[SevenNet-0 (machine-learned potential)] MgAl2GeN4 (No. 121): min. optical phonon freq. at Γ (imag. as negative) = 262.0 cm-1
[PBE0+SOC] In3GaAl2As6 (P-4m2): calculated VBM–CBM gap = 1.68 eV
[r2SCAN] CsK2Cu3As2 (No. 166), at 2 GPa (remark: doubtful): static dielectric constant κ = 10.6
[PET-OMAD-S (machine-learned potential)] Rh3Ag2Sb (No. 164), -1.2% biaxial strain in the (0001) plane (remark: without LO-TO splitting): top zone-centre optical mode = 229 cm-1
[HSE06] CaMgS2 (No. 63): calculated minimum direct energy gap = 4.120 eV, hole effective mass (harmonic mean over directions) = 0.518 m₀
[r2SCAN] barium hexafluorostannate (BaSnF6) (No. 166) (remark: without LO-TO splitting): top zone-centre optical mode = 585 cm-1
[r2SCAN] LaLuY2O6 (No. 6), +1% uniaxial strain along [100], other dimensions held: elastic strain energy = 0.740 meV/atom, applied uniaxial stress (σ > 0 for tension) = 1.680 GPa
[r2SCAN] ordered Cd0.5Hg0.5Se0.5Te0.5 (No. 6): average volume per atom = 32.2 A^3/atom
[AM05] VMoN2 (No. 58): electronic DOS in a window of about ±0.2 eV centered on the Fermi energy = 0.477 states/eV per atom
[r2SCAN+rVV10] Ni3AgN (No. 221), +3% biaxial strain in the (001) plane: electronic DOS in a window of about ±0.2 eV centered on the Fermi energy = 0.712 states/eV per atom, DOS spin polarization near EF = -54.27 %, largest atomic spin magnetic moment = 0.450 μ_B
[PBEsol+U] lutetium orthovanadate (LuVO4) (No. 63): calculated minimum direct energy gap = 3.426 eV; vs expt.: LuVO4 (I41/amd): band gap 3.8 eV (single crystal)
[r2SCAN] Ga2NP (No. 156), -1.2% biaxial strain in the (10-10) plane (remark: doubtful: the average over energy may be far from the value at the Fermi level itself, and can even change the other way): electronic DOS in a window of about ±0.2 eV centered on the Fermi energy = 0.059 states/eV per atom